Computed values

With RPBE + dilute-defect thermodynamics with r²SCAN vibrations, we obtain for Rh vacancy in Rh in Fm-3m (remark: the same calculation in r2SCAN missed its lab check on diffusion in compounds, but not in pure metals) a log10 c$_{eq}$ (per lattice site) at 400 °C of -11.6.
With r2SCAN, we obtain for an O atom (bonded to 3 In and 1 Zn; 2.75 Å from the defect) at interstitial H (charge -1; as H on metal; nearest metals Zn at 1.6 Å, Ga at 1.8 Å, In at 3.0 Å, In at 3.2 Å and Zn at 3.3 Å) in amorphous In-Ga-Zn oxide (In:Ga:Zn = 2:1:1) (remark: such values missed their lab check; a learned potential made the glass; usually not the lowest form at this charge) an oxygen-17 quadrupolar coupling C_Q of 3.79 MHz and an EFG tensor asymmetry of 0.06.
Calculations on the aqueous oxidation of the In-As bond of In(OH)2(H2O)-AsH2 (a cluster model of InAs) by H2O2 (3 further explicit waters, etchant at 1 mol/L, multistep oxidation) with PBE0-D3(BJ)/SMD//B3LYP-D4 (remark: this method missed its lab check; B3LYP-D4 and ωB97M-V disagree, so the saddle may be misplaced; the metal has fewer neighbors than in many solids, so may react far more easily than its film; the metal may hold too few waters; ωB97M-V's barriers on metals are below measured ones) yield a Gibbs free energy barrier at 25 °C (largest rise from the reactants or any preceding minimum) of 106.2 kJ mol⁻¹ and a decadic logarithm of the Eyring–Polanyi rate per bond in s⁻¹ at 25 °C with etchant at 1 mol dm⁻³ of -5.8.
Calculations on a surface Al atom (bonded to 3 O and H; 0.3 Å above the adsorbate-free surface's top heavy atom; one of 2 alike) beside reacted SiH4 (split into SiH3 (on Al and O) and H (on Al)) on pristine (0001) facet of α-phase Al$_2$O$_3$ (coverage 0.73 × 10¹⁴ cm⁻²) with r²SCAN ΔSCF on r²SCAN+rVV10 geometries (remark: its lab check passed, but had no case like this; its calibration, in a metal, may not carry over; other products may be lower) yield an Al 2p3/2 BE (vs. E$_{vac}$ of the adsorbate-free surface, one-point calibration to experiment) of 78.66 eV.
Calculations on the etch step (*O)SiF3 + HCOOH(g) → *OH + SiF3(OCHO)(g) (HCOOH breaking the last Si-O back bond; once the site has reacted with 2 HF) on amorphous SiO$_2$ with a surface OH density of 4.1 nm⁻² (reaction site: Si, initial bonds to F: 1.56, 1.57 and 1.57 Å, to O: 1.60 Å, bond broken: 1.60 Å, cell area: 1.45 nm²) with r²SCAN+rVV10 (remark: this method missed its lab check on barriers; a better way to the gas may need less; a higher saddle may lie on the way; one patch of a glass that a learned potential made; one site of one small amorphous model; the saddle covers only a later part of the step; the surface is metastable, as it has a lower form) yield an overall activation energy (maximum energy rise from any state to any later state, desorption included) of 1.30 eV.
Calculations on hydroxylated β-Ga2O3(010), with 5.8 terminal OH and 5.8 bridging OH per nm², after adsorbing 2.9 HCl per nm² (1.37 nm² cell) with r²SCAN+rVV10 yield a change in the vacuum level from the unmodified surface, with potentials aligned deep in the slab of 0.42 eV.
With transition-state theory on r²SCAN+rVV10 (no better than guessing on published processes), we obtain for the initial uptake of HfCl4 after the inhibitor 2,2,6,6-tetramethyl-3,5-heptanedione (enol) (100 Pa; a full layer wherever it stays) on bare W(110) versus amorphous Si3N4 with 4.3 NH2 and 4.3 NH per nm² (precursor at 10 Pa) (remark: this method missed its lab check on sticking probabilities; first steps on ideal surfaces, not a film's selectivity; one patch of a glass that a learned potential made; the slab has a lower form; this approach missed its lab check on selectivity; uptake on Si3N4 may be too high; uptake on W(110) is rough) a log10(R_W(110)/R_Si$_3$N$_4$) for uptake at 150 °C of -7.8, a log10(R_W(110)/R_Si$_3$N$_4$) for uptake at 250 °C of -7.2 and a log10(R_W(110)/R_Si$_3$N$_4$) for uptake at 350 °C of -7.0.
Calculations on a nearest-neighbor $\mathrm{V_{Si}}$–$\mathrm{V_{O}}$ pair in hafnon (HfSiO$_4$) (charge -1, spin 1/2, about C1 symmetry, nucleus: O with 2 Hf at 1.92 to 1.99 Å, 2.58 Å from the atom with the most spin) with HSE06 (remark: this charge is never the stable one) yield a principal component of A(¹⁷O) with the smallest absolute value of -6.19 MHz, an intermediate-magnitude principal value of the ¹⁷O hyperfine tensor of -6.51 MHz, a ¹⁷O principal hyperfine coupling constant (largest in magnitude) of -18.2 MHz and a core-polarization contribution to the ¹⁷O isotropic hyperfine coupling constant of 2.86 MHz.
Calculations on a Ga atom (with a share of the trapped electrons; neighbours O at 1.86, 1.93 and 1.95 Å; nearest metal Ga at 2.50 Å; 1.68 Å from the defect) at an O vacancy (charge 0; the missing O was bonded to 2 Ga and 1 Zn; nearest metals Ga at 1.3 Å, Ga at 1.7 Å, Zn at 2.3 Å, Ga at 3.1 Å and Zn at 3.1 Å) in amorphous oxide with a metal composition of In:Ga:Zn = 1:3:6 with r2SCAN (remark: such values missed their lab check; a learned potential made the glass) yield a NQCC C_Q for Ga-71 of -23.7 MHz and an EFG tensor asymmetry of 0.18.
Calculations on a free-standing (010) slab of antipolar orthorhombic (Pbca) Hf$_{0.5}$Zr$_{0.5}$O$_2$ with 2 cation layers (indices defined for lattice constants 10.0, 5.2, 5.1 Å, hafnium and zirconium occupying alternate planes, nothing adsorbed) with r²SCAN+rVV10 (remark: not checked against measurements; the film left that phase as it relaxed, and what it became depends on the search) yield a mean cation–O bond length for 2-coordinate O on the lower-vacuum-level side of 1.95 Å, an average Bader charge of O bonded to 2 cations at the surface with the lower vacuum level of -1.21 e, a mean cation–O bond length for 4-coordinate O on the lower-vacuum-level side of 2.19 Å and an average Bader charge of O bonded to 4 cations at the surface with the lower vacuum level of -1.36 e.
With r2SCAN, we obtain for the [-111] symmetric tilt GB Σ21(541) of FCC silver (remark: not checked against measurements; may depend on the cell's size) a separation energy of 1.68 J/m2.
With HSE06, we obtain for a nearest-neighbor $\mathrm{H_{i}}$–$\mathrm{H_{i}}$ pair in MgO (charge -1, spin 1/2, about D2h symmetry) (remark: this charge is never the stable one) a summed spin population Σρ(H) of 0.66 electrons, a summed spin population Σρ(Mg) of 0.07 electrons and a summed spin population Σρ(O) of 0.26 electrons.
Calculations on an O atom (bonded to 1 Ga and 2 Zn; 3.54 Å from the defect) at an O vacancy holding two H (charge 0; as two H on metals; the missing O was bonded to 4 Zn; nearest metals Zn at 1.7 Å, Zn at 1.8 Å, Zn at 2.8 Å, Zn at 2.9 Å and Zn at 3.7 Å) in amorphous Ga-Zn oxide (Ga:Zn = 1:5) with r2SCAN (remark: not checked against measurements; a learned potential made the glass; with the core hole its sign may differ) yield an initial-state oxygen 1s core-electron binding energy minus its mean value in the film without defects of -0.10 eV and an initial-state O 1s core-level binding energy shift relative to the same atom in the defect-free structure of 0.05 eV.
With harmonic transition-state theory on optB88-vdW//rev-vdW-DF2, we obtain for Zn(C$_2$H$_5$)(ads) → Zn(ads) + C$_2$H$_5$(ads) on Cu(111) (remark: the same calculation in rev-vdW-DF2 missed its lab check on barriers) a decadic logarithm of the forward rate coefficient in s⁻¹ at 200 °C of 2.2, a decadic logarithm of the forward rate coefficient in s⁻¹ at 300 °C of 3.9, a decadic logarithm of the forward rate coefficient in s⁻¹ at 400 °C of 5.1 and a log10 of the reverse reaction rate per site in s⁻¹ at unit coverages and 300 °C of 9.3.
With LAK on r²SCAN geometries, we obtain for an H atom (neighbours Ga at 1.66 Å (which has 4 O), In at 1.92 Å (5 O); nearest O at 2.50 and 2.65 Å; H at 2.29 Å) at an O vacancy holding two H (charge 0; as two H on metals; the missing O was bonded to 3 In and 1 Ga; nearest metals Ga at 1.8 Å, In at 2.3 Å, In at 2.7 Å, In at 2.7 Å and In at 3.4 Å) in amorphous oxide with a metal composition of In:Ga:Zn = 3:1:1 (remark: such values missed their lab check, which had only other elements; a learned potential made the glass) a C_Q(²H) of 0.076 MHz and an EFG tensor asymmetry of 0.13.
Calculations on the gas-phase ion-pair formation e⁻ + Ti(tBu)Cl3 → TiCl3⁻ + tBu⁺ + e⁻ with ωB97M-V//ωB97X-D3(BJ) (remark: not checked against measurements) yield a thermodynamic threshold (T = 0 K) of 6.28 eV.
Calculations on the gas-phase ligand exchange InF3 + Al(CH3)3 → In(CH3)F2 + Al(CH3)2F with CCSD(T)//ωB97X-D3(BJ) (remark: not checked against measurements) yield an enthalpy of reaction at 298 K of -172.1 kJ mol⁻¹.
With optB86b-vdW on r²SCAN geometries, we obtain for Zn migration by the vacancy mechanism in TiSi2 in Fddd (on Si's site, paired with a vacancy of Si, axes a < b < c) (remark: not checked against measurements; activation energies built on it missed their lab check) a barrier to migration parallel to the (001) plane of 0.81 eV, an E$_m$ (3D), upper bound of 0.81 eV and a peak energy of the highest impurity–vacancy exchange step, measured from the most strongly bound impurity–vacancy pair of 0.76 eV.
Calculations on the gas-phase dissociation MgHEt⁻ → MgH + C2H5⁻ with ωB97M-V//ωB97X-D3(BJ) (remark: not checked against measurements; the ion is at best metastable) yield a dissociation energy at 0 K of 2.71 eV.
Calculations on a Zn atom (bonded to 4 O at 1.94 to 2.03 Å) in amorphous Ga-Zn-O with Ga:Zn = 2:1 (defect-free, melt-quenched sample 2) with HSE06 on r²SCAN geometries (remark: such values missed their lab check; a learned potential made the glass) yield a zinc-67 quadrupolar coupling C_Q of 28.7 MHz.
Calculations on gaseous SbS⁻ (triplet, anion of: antimony monosulfide) with ωB97M-V//ωB97X-D3(BJ) (remark: the singlet is spin-contaminated, so the true gap is probably about twice this) yield a singlet–triplet electronic energy gap (E$_S$ − E$_T$) of 0.19 eV.
Calculations on Mo(321) with adsorbed H$_2$O with detailed balance with unit sticking on r²SCAN+rVV10//rev-vdW-DF2 (remark: the same calculation in rev-vdW-DF2 missed its lab check on binding energies) yield a log10(k$_{des}$/s⁻¹) at 200 °C of 5.4, a log10(k$_{des}$/s⁻¹) at 300 °C of 7.1 and a log10(k$_{des}$/s⁻¹) at 400 °C of 8.2.
Calculations on a nearest-neighbor $\mathrm{N_{O}}$–$\mathrm{Ga_{Zr}}$ pair in baddeleyite (ZrO$_2$) (charge +2, at a 3-fold site of O, C1 symmetry, atom: the defect's N, with 2 O, 1 Ga and 1 Zr as neighbours) with r2SCAN yield an on-site force constant along the stiffest axis (all other atoms fixed) of 34.4 eV/Å², a middle eigenvalue of the on-site force-constant matrix with all other atoms held fixed of 21.0 eV/Å² and a self-force constant along the softest principal axis with the rest of the lattice frozen of 15.7 eV/Å².
With HSE06-D3(BJ)//r²SCAN+rVV10, we obtain for the etch step Br2(g) → Br (on 1 N) + Br (on 1 Si), with the surface's N-Si parted (Br2 breaking its Br-Br bond) on bare β-Si3N4(10-10) (1.32 nm² cell) a theoretical E$_g$ of the thin slab before reaction, surface states included of 2.73 eV, a pre-reaction highest occupied energy level of the slab with respect to vacuum of -5.69 eV, a position of the slab's lowest empty level prior to reaction, with the vacuum level set to zero of -2.96 eV and a theoretical electronic gap of the thin slab model with surface-bound products, counting surface states of 2.91 eV.